compound, symmetry, case, method, remark, result
WC-type MoN, P-6m2, -1% uniaxial strain along [1-100], DFT (LDA), -, "density of states within about 0.2 eV of the Fermi level 0.521 states/eV per atom; mean Fermi velocity 6.526 10⁵ m/s; energy relative to the unstrained cell 1.755 meV/atom; uniaxial stress, positive in tension -5.924 GPa"
trigonal GST, -, at 3 GPa, rev-vdW-DF2, -, change in volume -6.206 %
rutile TiO2, P42/mnm, +1.2% biaxial strain in the (001) plane, DFT-PBEsol, -, "energy relative to the unstrained cell 3.035 meV/atom; mean in-plane stress, positive in tension 4.216 GPa"
Mn5FeSn2, Amm2, at 5 GPa, DFT-PBEsol, -, volume 12.8 Å³/atom
potassium iron antimonide KFe₂Sb₂, I4/mmm, -, SCAN, doubtful, density of states within about 0.2 eV of the Fermi level 0.405 states/eV per atom
calcium cadmium fluoride CaCdF₄, R3̄m, (101̄0) plane strained biaxially by +0.75%, PET-OMat-S (machine-learned potential), -, volume 14.0 Å³/atom
intermetallic PdNiZn₂, P4/mmm, -, DFT-PBE, without LO-TO splitting, highest zone-center phonon 215 cm-1
TaZn2, Fd-3m, -, SevenNet-l3i5 (machine-learned potential), -, formation energy -0.10 eV/atom